Calculated properties

r2SCAN run on Lu2Ge2O7 [C2/m], neutral lutetium vacancy (VLu), 33-atom cell, from the pure elements finished: formation energy = 15.88 eV
PBEsol run on AlIn3P3Sb [Pm], neutral aluminum on the antimony site (AlSb), 32-atom cell, from the pure elements finished: formation energy = 1.47 eV
HSE06 run on Sc3MgN [P1], neutral scandium vacancy (VSc) (site 3 of 6), 30-atom cell, from the pure elements (remark: doubtful: it includes the strain energy of another functional's geometry) finished: formation energy = 1.60 eV
r²SCAN+SOC run on Ir3Mo2B5 [Imm2], neutral boron vacancy (VB) (site 1 of 3), 50-atom cell, from the pure elements (remark: doubtful: it includes the strain energy of another functional's geometry) finished: formation energy = 1.42 eV
HSE06 run on Si [C2/m], neutral vacancy (VSi) (site 2 of 3), 54-atom cell, from the pure elements (remark: doubtful: it includes the strain energy of another functional's geometry) finished: formation energy = 4.22 eV
MS0 run on InScY2O [P4/mmm], neutral oxygen vacancy (VO), 30-atom cell, from the pure elements (remark: doubtful: it includes the strain energy of another functional's geometry) finished: formation energy = 6.65 eV
AM05 run on Ga4AuPt3Y2 [P-4m2], neutral platinum vacancy (VPt) (5-fold site), 30-atom cell, from the pure elements (remark: doubtful: it includes the strain energy of another functional's geometry) finished: formation energy = 2.03 eV
HSE06 run on cubic CeO2, neutral oxygen vacancy (VO), 48-atom cell, O-rich (remark: doubtful: it includes the strain energy of another functional's geometry) finished: formation energy = 4.39 eV
N12 run on Bi2GaZr6 [P-62m], neutral zirconium on the bismuth site (ZrBi), 27-atom cell, from the pure elements (remark: doubtful: it includes the strain energy of another functional's geometry) finished: formation energy = 2.97 eV
r²SCAN+D3(BJ) run on Sc3C2 [P-3m1], neutral scandium vacancy (VSc) (3-fold site), 35-atom cell, C-rich finished: formation energy = 4.39 eV
HSE06 run on ZrHf3C4 [P4/mmm], neutral interstitial hydrogen atom (H_i), 32-atom cell, from the pure elements (remark: doubtful: it includes the strain energy of another functional's geometry) finished: formation energy = 0.65 eV
MACE-MPA-0 (machine-learned potential) run on MnCl4 [P2/c], neutral chlorine vacancy (VCl) (1-fold site), 30-atom cell, Cl-rich (remark: doubtful: it includes the strain energy of another functional's geometry) finished: formation energy = 0.33 eV
r2SCAN run on In4CdSb4Se [Cm], neutral antimony vacancy (VSb) (site 1 of 4), 30-atom cell, from the pure elements (remark: doubtful: it includes the strain energy of another functional's geometry) finished: formation energy = 2.38 eV
PBEsol run on In6Ag2Au5Sb2 [P1], neutral antimony vacancy (VSb) (10-fold site), 30-atom cell, from the pure elements (remark: doubtful) finished: formation energy = 1.10 eV
PBEsol run on TiWMoAl [F-43m], neutral W vacancy, 32-atom cell, from the pure elements finished: formation energy = 1.75 eV
r²SCAN+SOC run on Au5Ba4Ge3 [Cm], neutral gold vacancy (VAu) (next to 3 Ge), 36-atom cell, from the pure elements (remark: doubtful: it includes the strain energy of another functional's geometry) finished: formation energy = 1.69 eV
r2SCAN run on Ba4Au3Al [Pmm2], neutral O interstitial, 32-atom cell, from the pure elements finished: formation energy = -5.13 eV
r2SCAN run on Ga3CuTi3 [C2/m], neutral gallium vacancy (VGa) (next to 4 Ga and 7 Ti), 42-atom cell, from the pure elements finished: formation energy = 2.52 eV
MACE-MPA-0 (machine-learned potential) run on NbTa3P4 [Pmm2], neutral phosphorus vacancy (VP) (site 1 of 4), 32-atom cell, from the pure elements finished: formation energy = 3.44 eV
LDA run on MoWTi2S8 [Pmm2], neutral sulfur vacancy (VS) (next to 2 Mo and 1 Ti), 24-atom cell, from the pure elements (remark: doubtful: it includes the strain energy of another functional's geometry) finished: formation energy = 2.42 eV
r²SCAN+D3(BJ)-ATM run on Zn3HgS4 [R3m], neutral mercury vacancy (VHg) (site 2 of 2), 48-atom cell, from the pure elements (remark: doubtful: it includes the strain energy of another functional's geometry) finished: formation energy = 2.10 eV
r²SCAN+rVV10 run on Mg3Pb5S8 [Amm2], neutral S vacancy (site 6 of 6), 32-atom cell, from the pure elements finished: formation energy = 3.02 eV
HSE06 run on ZrCoZn4 [Pmma], neutral Zn-on-Co antisite, 24-atom cell, from the pure elements (remark: doubtful: it includes the strain energy of another functional's geometry) finished: formation energy = -0.04 eV
PBEsol run on SrPd2Zn [C2/m], neutral Sr vacancy (20-fold site), 36-atom cell, from the pure elements finished: formation energy = 2.13 eV